Computed values

| Compound | Space group | Case | Functional | Remark | Result |
|---|---|---|---|---|---|
| Ni2Pt3 | P4132 | - | DFT-r2SCAN | - | ρ 17.11 g/cm^3; signed distance to the hull of all other phases (positive above) 89 meV/atom; cohesive energy (E_coh) 5.31 eV/atom; electronic DOS g(EF) 1.06 per eV per atom |
| BiSe2 | C2/m | - | G0W0@r2SCAN (with r2SCAN's spin-orbit coupling added) | - | computed smallest direct gap from G0W0 with spin-orbit coupling 1.15 eV; computed direct QP gap minus fundamental QP gap (G_0W_0, SOC included) 0.04 eV |
| Bi2 Ir1 O6 | Pbca | - | r2SCAN+rVV10 | - | volume per atom 13 Å³ per atom |
| Mn5 Sc2 | C2 | - | DFT-r2SCAN | - | volume per atom 17 Å³ per atom |
| Mn3IrCu2 | C2/m | - | DFT-r2SCAN | - | net spin moment 0.0 Bohr magnetons per atom |
| Fe2 Ge1 O5 | C2/c | - | DFT-r2SCAN | - | formation energy from the elements -1.7 eV/atom |
| Ta3 Te5 | C2/m | - | r2SCAN+rVV10 | - | formation energy from the elements -0.4 eV/atom |
| Al1 Ge2 Ni1 | P-3m1 | - | DFT-r2SCAN | - | computed bandgap energy 0.0 eV |
| As1 Li3 | P6_3/mmc | - | DD-r2SCANH with spin-orbit coupling | - | computed bandgap energy 1.6 eV |
| Ca1 In2 Ni1 O5 | P2/m | - | r2SCAN+U | - | net spin moment 0.0 Bohr magnetons per atom |
| Y2Mn2O3S2 | I-4m2 | - | DFT-r2SCAN | - | energy by which the lowest altermagnetic ordering is favored over its best non-AM competitor -4.2 meV per magnetic atom |
| Fe11 O12 | P-1 | - | r2SCAN+U, by a search for non-collinear orders | - | total magnetic moment allowing for noncollinear order 0.00 μB per formula unit |
| As2 Cs2 Ni1 | Cmcm | (010) face, spin polarisation off | DFT-r2SCAN | - | surface formation energy 0.2 J/m2 |
| CaCu4O3 | Ima2 | - | DFT-r2SCAN | - | formation energy from the elements -1.2 eV/atom |
| C2 Fe2 Ti1 Zn1 | P6_3/mmc | - | DFT-r2SCAN | - | net spin moment 0.0 Bohr magnetons per atom |
| O7 Zr3 | Pmmn | - | r2SCAN+rVV10 | - | formation energy from the elements -3.4 eV/atom |
| BiPO4 | P213 | (201) surface | DFT-r2SCAN | - | surface formation energy 0.7 J/m2 |
| Se2 Te1 | P-3m1 | - | r2SCAN+rVV10 | - | net spin moment 0.0 Bohr magnetons per atom |
| Be4 N4 Si1 | P6_3mc | (10-11) face | DFT-r2SCAN | may be polar | surface formation energy 2.0 J/m2 |
| As1 In3 S6 | P4_12_12 | - | r2SCAN+rVV10 | - | computed min. direct gap 1.28 eV |
| Al1 O5 W1 | P-42_1m | - | r2SCAN+rVV10 | - | volume per atom 11 Å³ per atom |
| Co4 Ge4 Mg1 Mo3 | P-43m | (111) face, spin polarisation off | r2SCAN+rVV10 | - | surface formation energy 2.5 J/m2 |
| Mo2OBr2Cl4 | P-1 | - | r2SCAN+rVV10 | - | volume per atom 23 Å³ per atom |
| Ti2CO2 | Pmn21 | - | r2SCAN+rVV10 | - | ρ 4.53 g/cm^3; signed distance to the hull of all other phases (positive above) 81 meV/atom; cohesive energy (E_coh) 7.02 eV/atom; electronic DOS g(EF) 0.07 per eV per atom |